Calculated properties

crystal; system; functional; Wiberg bond order, Ti–carboxyl O (minimum); highest Ti–O(carboxyl) Wiberg bond order; Wiberg index of the titanium–oxo bond; minimum Ti–water Wiberg bond order; Ti–H₂O Wiberg bond order (highest value)
[TiO(C₃H₃O₄)(H₂O)₃]⁺ dissolved in water; "distorted octahedral, singlet, ligand bound by 2 carboxyl O, protonated at carboxyl O; ligand, in any protonation state: malonate"; ωB97M-V/SMD//B3LYP-D4 with no outer waters; 0.16; 0.58; 2.04; 0.35; 0.38